## YAG (YAG) (space group Ia-3d, no. 230), chlorine interstitial
DD-RSH-CAM results
remark: the guest may have taken a host atom's site
shortest Cl–Al separation, defect charge +1: 2.26 Å
shortest Cl–Al separation, defect charge 0: 2.29 Å

## Ga3AlP4 (space group P-43m), Cl on P's site, an ordered alloy
DFT-r2SCAN results
remark: this charge state isn't settled
shortest Cl–Al separation, defect charge +2: 2.43 Å
Δr(Cl) from the lattice site, q = +2: 0.09 Å
shortest Cl–Al separation, defect charge +1: 2.32 Å
Δr(Cl) from the lattice site, q = +1: 0.44 Å
shortest Cl–Al separation, defect charge 0: 2.24 Å
Δr(Cl) from the lattice site, q = 0: 0.95 Å